DFT results

* Al3Nb12Zn [Pmmm, no. 47]: r2SCAN meta-GGA states at the Fermi level per eV per atom of its element (Nb 4d) 1.42, states at the Fermi level per eV per atom of its element (Zn 3d) 0.045, states at the Fermi level per eV per atom of its element (Al 3p) 0.37
* KNpRb2S4 [P2/m, no. 10]: r2SCAN+rVV10 net moment 0.00 μB per atom
* quadruple perovskite CaCu3Fe4O12 [Im-3, no. 204]: r2SCAN+U volume 9.9 Å³ per atom
* Ca2Ni3RuP4 [P-4m2]: r2SCAN meta-GGA states at the Fermi level per eV per atom of its element (Ca 3d) 0.33, states at the Fermi level per eV per atom of its element (Ni 3d) 0.59, states at the Fermi level per eV per atom of its element (Ru 4d) 1.22, states at the Fermi level per eV per atom of its element (P 3p) 0.38
* FrIO6Pt [P312, no. 149]: r2SCAN meta-GGA electron density of states mass 2.9 m_e, effective density of conduction states at 300 K 1.2e+20 per cm³, distance to the next conduction band 0.66 eV, hole mass 13 m_e, hole density of states mass 23 m_e, effective density of valence states at 300 K 2.8e+21 per cm³
* Ge2LaMg5 [Immm, no. 71]: r2SCAN meta-GGA states at the Fermi level per eV per atom of its element (La 5d) 0.96, states at the Fermi level per eV per atom of its element (La 4f) 0.069, states at the Fermi level per eV per atom of its element (Ge 4s) 0.043, states at the Fermi level per eV per atom of its element (Ge 4p) 0.12
* BeCl6GeRb2 [R3m, no. 160]: r2SCAN+rVV10 energy of formation -1.74 eV per atom
* C6H4Cl2CuN2 [P21/c, no. 14]: r2SCAN+rVV10 mean Bader basin volume (Cu) 10.6 Å³, mean Bader basin volume (C) 10.5 Å³, mean Bader basin volume (N) 18.4 Å³, mean Bader basin volume (H) 5.7 Å³, mean Bader basin volume (Cl) 27.4 Å³
* Sc5Se5Si [C2/m, no. 12]: r2SCAN meta-GGA shear modulus 50.1 GPa, Young's modulus 122 GPa, Poisson ratio 0.22, density 4.44 g/cm³, hydrostatic bulk modulus 72.9 GPa, universal anisotropy index 0.39
* NiPt3Sc2 [Cmmm, no. 65]: r2SCAN meta-GGA absorption of a small sphere in water (400 to 700 nm) 12 μm²/μm³, absorption of a small sphere in water (700 to 1350 nm) 4.0 μm²/μm³
* Ca3SeO6 [P21/c]: r2SCAN meta-GGA gap slope with pressure 36.4 meV/GPa, calculated gap slope with log volume -4.88 eV, calculated least direct gap slope with log volume -5.01 eV, hydrostatic bulk modulus 134 GPa
* GdOs2Si2 [I4/mmm, no. 139]: r2SCAN meta-GGA mean interband ε2 from 800 to 2500 nm 22
* HfPd4Sb4Ti2 [I-42m, no. 121]: r2SCAN shifted to the HSE06 gap refractive index at long wavelengths 4.16, electronic permittivity 17.3, refractive index at 589 nm 5.22, birefringence at long wavelengths 0.000, birefringence at 589 nm 0.754, onset of direct absorption at 1 per μm 1.52 eV
* Sb5Se5S2 [C2/m]: r2SCAN+rVV10 (remark: elastically unstable) elastic constant (C11) 53.7 GPa, elastic constant (C12) 32.5 GPa, elastic constant (C13) 12.1 GPa, elastic constant (C22) 79.6 GPa, elastic constant (C23) 11.9 GPa, elastic constant (C33) 41.3 GPa
* AgPt3Y4 [Pm, no. 6]: r2SCAN meta-GGA energy of formation -1.10 eV per atom
* barium diselenide [Cm, no. 8]: r2SCAN+rVV10 electrons per atom (filled shells, Ba 5p) 6.0, band centre from the valence band top (filled shells, Ba 5p) -12.80 eV, electrons per atom (filled shells, Se 4p) 4.8, band centre from the valence band top (filled shells, Se 4p) -2.27 eV
* CoO6RhSr3 [C2/c, no. 15]: r2SCAN+U effective density of valence states at 300 K 2.5e+20 per cm³, distance to the next valence band of its spin 0.00 eV, distance to the valence top of the other spin 0.01 eV
* HfMo14Ta [Cmmm, no. 65]: r2SCAN meta-GGA energy of formation -0.05 eV per atom
* MgMn3Pd4 [Fmmm]: r2SCAN meta-GGA largest spin moment within a sphere 4.16 μB
* AgCl4Pd [P-1, no. 2]: r2SCAN+rVV10 hole mass (at 6° from a) 2.6 m_e, hole mass (at 9° from [1−1−1]) 6.0 m_e, hole mass (at 2° from [01−1]) 23 m_e
* BiLa5Sb4 [R-3m, no. 166]: r2SCAN+rVV10 electrons per atom (filled shells, La 5d) 1.9, electrons per atom (filled shells, La 4f) 0.2, band centre from the Fermi level (filled shells, La 4f) -1.14 eV, electrons per atom (filled shells, Bi 6s) 1.6, band centre from the Fermi level (filled shells, Bi 6s) -10.08 eV, electrons per atom (filled shells, Bi 6p) 3.7
* C16H15N3O2 [Cc]: r2SCAN+rVV10 shifted to the HSE06 gap refractive index at long wavelengths 1.86, electronic permittivity 3.44, refractive index at 589 nm 1.92, birefringence at long wavelengths 0.514, birefringence at 589 nm 0.606, Abbe number 16
* BaPt2Si4 [I4/mmm, no. 139]: r2SCAN meta-GGA plasma frequency 4.42 eV, rms Fermi velocity 5.87 ×10⁵ m/s, resistivity times mean free path 15.9 ×10⁻¹⁶ Ω m², lowest plasma frequency 4.31 eV, highest plasma frequency 4.63 eV, resistivity times mean free path along best axis 14.1 ×10⁻¹⁶ Ω m²
* AlGa2La [C2/m, no. 12]: r2SCAN meta-GGA (remark: metallic, and in good metals electrons carry most of the heat) bulk over shear modulus 1.35, longitudinal sound speed 5.08 km/s, transverse sound speed 3.10 km/s, mean sound speed 3.43 km/s, Debye temperature 366 K, minimum lattice thermal conductivity 0.81 W/(m K)
* C12H8CoN8 [P-1]: r2SCAN+rVV10 mean Bader basin volume (Co) 9.3 Å³, mean Bader basin volume (C) 9.8 Å³, mean Bader basin volume (N) 13.7 Å³, mean Bader basin volume (H) 6.3 Å³
* Zr3VRu4 [P4/mmm]: r2SCAN meta-GGA bulk modulus 200 GPa
* rock-salt SrS [Fm-3m]: r2SCAN meta-GGA r2SCAN gap without the coupling 2.90 eV [experiment: band gap = 4.1 eV (298 K)]
* In5MgSe8 [F-43m, no. 216]: r2SCAN+rVV10 elastic constant (C11) 66.1 GPa, elastic constant (C12) 54.1 GPa, elastic constant (C44) 23.6 GPa
* RbK2InI4 [P2/m]: r2SCAN+rVV10 energy above hull 24 meV/atom, cohesive energy 2.77 eV/atom, density 3.71 g/cm³, formation energy with spin-orbit coupling -1.366 eV/atom
* HfZr2Ir [I-42m]: r2SCAN meta-GGA states at Fermi level with spin-orbit coupling 0.96 per eV per atom, cohesive energy with spin-orbit coupling 6.48 eV/atom
* BiKO8Te2 [C2/c, no. 15]: r2SCAN meta-GGA electron density of states mass 1.4 m_e, effective density of conduction states at 300 K 4.2e+19 per cm³, distance to the next conduction band 0.74 eV, hole mass 1.7 m_e, hole density of states mass 1.7 m_e, effective density of valence states at 300 K 5.4e+19 per cm³
* Ge2LaY [Amm2, no. 38]: r2SCAN meta-GGA energy of formation -0.92 eV per atom